An O atom (bonded to 1 In, 1 Ga and 2 Zn; 2.71 Å from the defect) at an O vacancy holding one H (charge +1; as H on metal; the missing O was bonded to 1 In and 2 Ga; nearest metals Ga at 1.7 Å, In at 2.2 Å, Ga at 2.5 Å, Zn at 3.0 Å and Ga at 3.5 Å) in low-density amorphous InGaZnO4 (5.53 g/cm³) was studied in r²SCAN (remark: such values missed their lab check; a learned potential made the glass), where its nuclear quadrupole coupling constant C_Q of ¹⁷O equals 1.26 MHz and its quadrupole asymmetry parameter η equals 0.62.